First-principles data

Ga4 Rh5 Ta1(1 1 0) slab [No. 123], 4.1 Å thin film by DFT-PBEsol -> E_vac − EF 4.67 eV
Ga1 In1 S1 Te1, Hg-for-Ga substitution (HgGa) in a sheet, sublattice concentration 1/9 by DFT (LDA) (remark: doubtful) -> E_vac − EF 5.74 eV
V2Ru, (0001) film, about 13 Å thick ({111} on the underlying cubic axes), with Ta for the outermost V by vdW-DF3-opt2 -> E_vac − EF 3.79 eV
Co4 Ni8 Pt1(1 0 0) slab [No. 12], 11.7 Å thin film by HSE12s (remark: doubtful: the cells may be in different spin or electronic states, so their differences needn't come from the stated change) -> E_vac − EF 4.04 eV
TiVMoCo [F-43m], (110) surface, 10.5 Å film by DFT (r2SCAN) -> E_vac − EF 4.61 eV
YRhGa [Pnma], (010) surface, 8.5 Å film by r2SCAN+SOC -> E_vac − EF 3.75 eV
LaRhGe [C2/m], (001) surface, 15.6 Å film by DFT-PBEsol -> E_vac − EF 2.55 eV
Hf1 Mo1 Nb2(1 1 0) slab [No. 123], 9.1 Å thin film by hybrid DFT (HSE06) -> E_vac − EF 4.44 eV